Calculated properties

A pair made of a vacant Ga site and a substitutional B impurity at the Ga site in gallium mononitride (charge -2, spin 1/2, about C1 symmetry, nucleus: Ga with 4 N at 1.94 to 2.00 Å, 3.25 Å from the atom with the most spin) was studied in DD-PBE0 on HSE06 geometries, where its ⁶⁹Ga nuclear quadrupole coupling eQV_zz/h equals -6.80 MHz and its site spin magnetisation (Voronoi-cell integration) equals -0.002 electrons.
Within HSE06, an interstitial C atom in β-gallium sesquioxide in C2/m (charge +3, spin 1/2, about Cs symmetry, nucleus: Ga with 6 O at 1.91 to 2.11 Å, 4.84 Å from the atom with the most spin, mean of 2 alike) (remark: this charge is never the stable one) is found to have a ⁶⁹Ga nuclear quadrupole coupling eQV_zz/h of 12.4 MHz, a quadrupolar asymmetry parameter η_Q of 0.51, a site spin magnetisation (Voronoi-cell integration) of 0.002 electrons, an atomic s spin population ρ_s (PAW sphere) of 0.001 electrons and a site-projected net spin of p character (PAW sphere) of 0.001 electrons.
A substitutional Ir impurity at the Ga site in indium gallium zinc oxide in P2/m (Ga and Zn ordered in rows, charge +1, spin 1/2, about Cs symmetry, nucleus: Ga with 5 O at 1.89 to 2.23 Å, 3.16 Å from the atom with the most spin) was studied in DD-PBE0 on HSE06 geometries, where its ⁶⁹Ga nuclear quadrupole coupling eQV_zz/h equals 9.34 MHz and its site spin magnetisation (Voronoi-cell integration) equals -0.001 electrons.